{"formula": "O at the Σ7 symmetric tilt grain boundary with [0001] tilt axis and (21-30) boundary plane in hcp Ru", "case": "one solute atom per 0.61 nm²", "xc": "PBEsol", "remark": "the same calculation in r2SCAN missed its lab check", "minimum segregation energy over all sites, relative to an interstitial site in bulk Ru (negative if bound) [eV]": -2.14}